V4ZnAlC2 [P-6m2] was studied in BEEF-vdW (remark: doubtful: it includes the strain energy of another functional's geometry), where its enthalpy of formation equals -0.45 eV/atom. Within HSE, Cd3Zn2SSe4 [R3m] is found to have an enthalpy of formation of -0.79 eV/atom. NbWMo2Si2Ge6 [Imm2] was studied in GGA-PBEsol, where its enthalpy of formation equals -0.28 eV/atom. Within PET-MAD-S 1.6 (machine-learned potential), Ti2TaCu6 [P6/mmm] is found to have an enthalpy of formation of -0.05 eV/atom.